First-principles data

r2SCAN+rVV10 run on SrMg2Bi2 [P-3m1] finished: c_v at 298 K = 0.216 J g⁻¹ K⁻¹
r2SCAN meta-GGA run on Rb2LiGaF6 [R-3m] finished: c_v at 298 K = 0.602 J g⁻¹ K⁻¹
r2SCAN meta-GGA run on Mg2TeO5 [C2/c] finished: c_v at 298 K = 0.558 J g⁻¹ K⁻¹
r2SCAN+U run on CoF2 [P4_2/mnm] finished: c_v at 298 K = 0.658 J g⁻¹ K⁻¹